DFT results

ordered InP0.5As0.5 (space group P3m1, no. 156) by HSEsol => computed band-gap energy 0.7 eV
Ni2Ge (space group P63/mmc, no. 194), +2% biaxial strain in (0001), no Poisson relaxation by DFT (r2SCAN) => computed band-gap energy 0.0 eV
anatase HfO2 by mBJ => computed band-gap energy 6.2 eV [experiment: HfO2 (phase not stated): band gap = 6.0 eV (gate dielectric)]
Al4TeSeS2 (space group P3m1, no. 156), ε_[1-100] = -0.75%, uniaxial by DFT (LDA) (remark: doubtful: the gap is so narrow that the bands may be crossed or inverted) => computed band-gap energy 0.1 eV
SnSiO4 (space group P-421m) by HSE06@PBE => computed band-gap energy 3.6 eV
MgPbO2 (space group P4mm, no. 99) by vdW-DF-cx (remark: doubtful: it relaxed to a cell whose proportions differ from the given one's by over 8%) => computed band-gap energy 1.6 eV
Cd4SnS6 (space group Cc, no. 9) by DFT (LDA) => computed band-gap energy 1.0 eV
defect chalcopyrite CdGa2S4 (space group I-4) by HSE06@PBE => computed band-gap energy 3.3 eV [experiment: band gap = 3.54 eV (photoconductivity response)]
ordered W0.5Mo0.5O3 (space group Fm-3m, no. 225), +2.4% biaxial strain in (001), no Poisson relaxation by HSE06@PBE (remark: doubtful: the smearing may have much effect on the result) => computed band-gap energy 1.6 eV
SrAl2ZrO6 (space group P4/mmm, no. 123) by r2SCAN+D3(BJ) => computed band-gap energy 2.1 eV
t-ZrO2, under biaxial strain of -4.5% in the (100) plane by GW (G0W0@PBE) => computed band-gap energy 5.2 eV [experiment: unstrained ZrO2 (tetragonal, P42/nmc): band gap = 5.8 eV]
In3Ag5Se4 (space group Cm) by revPBE => computed band-gap energy 0.0 eV